DFT results

NbGe (P213), Ga in dilute solid solution; r2SCAN; dilute heat of solution of Ga: 0.39 eV; solution enthalpy ΔH_sol of Ga at the solid solubility limit: 0.57 eV; relaxation volume of the Ga solute: 0.4 Å3; ΔH_sol(saturation) − ΔH_sol(elemental reference): 0.18 eV
ordered TiGe0.5Si0.5 (P21/m), Ga in dilute solid solution; r2SCAN; dilute heat of solution of Ga: 0.08 eV; solution enthalpy ΔH_sol of Ga at the solid solubility limit: 0.16 eV; relaxation volume of the Ga solute: 0.4 Å3
orthorhombic W2C, Ga in dilute solid solution; r2SCAN; dilute heat of solution of Ga: 1.88 eV; solution enthalpy ΔH_sol of Ga at the solid solubility limit: 1.99 eV; relaxation volume of the Ga solute: 0.0 Å3
HfZr5N5 (C2/m), Ga in dilute solid solution; r2SCAN; dilute heat of solution of Ga: 2.40 eV; solution enthalpy ΔH_sol of Ga at the solid solubility limit: 3.96 eV; relaxation volume of the Ga solute: 16.4 Å3
τ-boride Co21Al2B6, Ga in dilute solid solution; r2SCAN; dilute heat of solution of Ga: -0.38 eV; solution enthalpy ΔH_sol of Ga at the solid solubility limit: 0.01 eV; relaxation volume of the Ga solute: 1.6 Å3
TiW3 (Fm-3m), Ga in dilute solid solution; r2SCAN; dilute heat of solution of Ga: -0.39 eV; solution enthalpy ΔH_sol of Ga at the solid solubility limit: 1.00 eV; relaxation volume of the Ga solute: -0.5 Å3
Mn3FeSi4 (R3), dilute Ga solute; r2SCAN; dilute heat of solution of Ga: 0.39 eV; solution enthalpy ΔH_sol of Ga at the solid solubility limit: 0.44 eV; relaxation volume of the Ga solute: 4.3 Å3; ΔH_sol(saturation) − ΔH_sol(elemental reference): 0.05 eV
ScTi2N3 (Immm), Ga in dilute solid solution; r2SCAN; dilute heat of solution of Ga: 1.31 eV; solution enthalpy ΔH_sol of Ga at the solid solubility limit: 1.58 eV; relaxation volume of the Ga solute: 0.8 Å3
ordered TiGe1.5Si0.5 (Pmma), Ga in dilute solid solution; r2SCAN; dilute heat of solution of Ga: -0.52 eV; solution enthalpy ΔH_sol of Ga at the solid solubility limit: -0.44 eV; relaxation volume of the Ga solute: 1.2 Å3
MoPt3Si4 (Pnma), Ga in dilute solid solution; r2SCAN; dilute heat of solution of Ga: -0.69 eV; solution enthalpy ΔH_sol of Ga at the solid solubility limit: 0.12 eV; relaxation volume of the Ga solute: 1.2 Å3
V5Co (Cmmm), dilute Ga solute; r2SCAN; dilute heat of solution of Ga: -0.74 eV; solution enthalpy ΔH_sol of Ga at the solid solubility limit: 0.44 eV; relaxation volume of the Ga solute: 5.2 Å3
TiFeGe2 (Pbam), Ga in dilute solid solution; r2SCAN; dilute heat of solution of Ga: -0.34 eV; solution enthalpy ΔH_sol of Ga at the solid solubility limit: -0.27 eV; relaxation volume of the Ga solute: -0.1 Å3